Calculated properties

TiVO4 in I-4m2, -0.5% uniaxial strain along [001]
functional: DFT (PBE)
N(E) within ~0.2 eV of E$_{F}$: 0.544 states/eV per atom
spin polarization P close to the Fermi level: 94.90 %
largest single-site spin moment (m$_{max}$): 0.790 Bohr magnetons
E$_{strain}$: 0.074 meV atom⁻¹
stress along the uniaxial loading direction (positive for tension): -0.482 GPa

Li4TaBiV2O12 in R3, +1.6% biaxial strain in the (0001) plane
functional: DFT (PBEsol)
average volume per atom: 10.4 Å³/atom

HfMoN$_{2}$ in P$\bar{6}$m2, hexagonal
functional: r2SCAN meta-GGA
remark: doubtful
mean distance d$_{avg}$ of the 6 nearest atoms from the Hf site: 2.278 Å

AgCuSn in P3m1, trigonal
functional: DFT-LDA
average volume per atom: 17.3 Å³/atom